First-principles data

orthorhombic Mg₃SSe₂ (#71), (100) surface, 9.5 Å thick layer by HSE06 => γ_surf 0.86 J/m^2
tetragonal Ti₄CoSn (#124), (101) surface, 4.0 Å thick layer by HSE06 (remark: doubtful: it includes the strain energy of another functional's geometry) => γ_surf 1.60 J/m^2